DFT results

ωB97X-D3(BJ) gives the TS for the homogeneous vapor-phase exchange of ligands that converts GeH(CH3)3 and Al(CH3)3 into Ge(CH3)4 and AlH(CH3)2 (singlet-state reaction) an interatomic distance R(Al-H) of the incipient bond of 1.66 Å and a BO_Mayer(Al–H) of the forming bond of 0.50.